Calculations on Hf2IrPdSi2 (No. 11) with PET-OMat-S (machine-learned potential) yield a ΔE vs. P21/c order of -1.631 meV per atom.